r2SCAN ΔSCF on HSE06 geometries predicts that a Si atom (bonded to 2 O at 1.65 Å, 1 B at 1.98 Å and 1 Si at 2.41 Å; bonded to the added B; 0.5 Å into the amorphous SiO2 from the interface) at a Si dangling bond (backed by three Si, a centre of the Pb family) with B in place of the Si (charge 0; 1.2 Å into the Si from the interface) in a stack of SiO2 on Si(001) (model 3) (remark: atoms' shifts narrowly missed their lab check; one small model of the interface; the frozen core made Si's shifts 12% too large in test molecules; includes this model's interface dipole) has a BE(Si 2p) − mean BE(Si 2p inside defect-free Si) of 1.77 eV. HSE06 ΔSCF on r2SCAN geometries gives the Si–Si complex (Si_C–Si_C) in 4H-SiC (4H polytype, charge +2, on the C site with 4 Si at 1.88 to 1.90 Å, atom: Si with 5 Si at 2.18 to 2.55 Å, part of the defect) (remark: such values missed their lab check; the frozen core may make Si's shifts 10 to 20% too large) a Si 2p core-level shift with respect to the site-averaged pristine bulk value of -0.89 eV. r2SCAN ΔSCF on HSE06 geometries gives a Si atom (bonded to 4 N at 1.71 to 1.84 Å; 3.1 Å from the defect's centre; 6.9 Å into the amorphous Si3N4 from the other interface) at an N vacancy (charge -2; spin moment 1 μB; 4.6 Å into the amorphous Si3N4 from the interface) in a stack of SiO2/Si3N4 stack (remark: atoms' shifts narrowly missed their lab check; one small model of the interface; the mean of any spin-split line; atoms move off their sites; the frozen core made Si's shifts 12% too large in test molecules) a defect-induced shift in the Si 2p binding energy of the same atom of -1.31 eV. HSE06 ΔSCF gives a Si atom (bonded to 1 H at 1.48 Å, 2 Si at 2.34 to 2.36 Å and 1 Ge at 2.39 Å; bonded to the added H; 1.5 Å into the Si0.75Ge0.25 from the Si0.75Ge0.25/SiO2 interface at the channel's upper face) at a Si vacancy with added 3 H (charge +1; 2.9 Å into the Si0.75Ge0.25 from the Si0.75Ge0.25/SiO2 interface at the channel's upper face) in a stack of HfO2/SiO2 on Si0.75Ge0.25(001) strained to Si (remark: atoms' shifts narrowly missed their lab check; one small model of the interface; the alloy is an ordered stand-in; the frozen core made Si's shifts 12% too large in test molecules) a defect-induced shift in the Si 2p binding energy of the same atom of 0.07 eV. r2SCAN ΔSCF on HSE06 geometries predicts that a Si atom (bonded to 1 N at 1.75 Å and 3 C at 1.85 to 1.96 Å; 3.0 Å from the defect's centre; 2.2 Å into the 4H-SiC from the interface) at interstitial H (charge +1; 4.8 Å into the 4H-SiC from the interface) in a stack of nitrided 4H-SiC(11-20)/SiO2 stack (remark: atoms' shifts narrowly missed their lab check; one small model of the interface; the frozen core made Si's shifts 12% too large in test molecules) has a Si 2p core-level shift (CLS) referenced to the average binding energy inside the 4H-SiC with the defect absent of 1.52 eV. PBEsol ΔSCF on HSE06 geometries predicts that a Si atom (bonded to 5 O at 1.65 to 1.83 Å; 2.3 Å from the defect's centre; 1.1 Å into the amorphous SiO2 from the interface) at interstitial H (charge +1; 1.5 Å into the amorphous SiO2 from the interface) in a stack of m-HfO2(001) on a-SiO2 (remark: atoms' shifts narrowly missed their lab check; one small model of the interface; the frozen core made Si's shifts 12% too large in test molecules) has a Si 2p binding energy shift relative to the average inside the defect-free amorphous SiO2 of 0.09 eV, a ΔE_init(Si 2p) relative to the mean binding energy inside defect-free a-SiO2 of 0.74 eV and a core-hole screening part of the silicon 2p XPS peak shift from the mean position inside the defect-free amorphous SiO2 layer of -0.65 eV. HSE06 ΔSCF gives a Si atom (bonded to 2 Si at 2.36 Å and 1 Ge at 2.48 Å; 2.1 Å from the defect's centre; 6.0 Å into the Si0.5Ge0.5 from the interface) at a Ge vacancy (charge -2; 4.9 Å into the Si0.5Ge0.5 from the interface) in a stack of pseudomorphic Si0.5Ge0.5 on Si(001) (remark: atoms' shifts narrowly missed their lab check; one small model of the interface; the frozen core made Si's shifts 12% too large in test molecules) a Si 2p binding energy shift referenced to the average in the interior of defect-free Si0.5Ge0.5 of -0.81 eV. HSE06 ΔSCF gives a Si atom (bonded to 1 H at 1.49 Å and 3 O at 1.62 to 1.64 Å; bonded to the added H; 1.5 Å into the amorphous HfO2 from the SiO2/HfO2 interface nearest the channel's upper face) at an O vacancy with added H (charge +1; at the SiO2/HfO2 interface nearest the channel's upper face) in a stack of La-doped HfO2/SiO2 dielectric stack on the (001) surface of silicon (remark: atoms' shifts narrowly missed their lab check; one small model of the interface; includes a wider rearrangement of the stack; atoms move off their sites; the frozen core made Si's shifts 12% too large in test molecules) a defect-induced shift in the Si 2p binding energy of the same atom of -0.06 eV.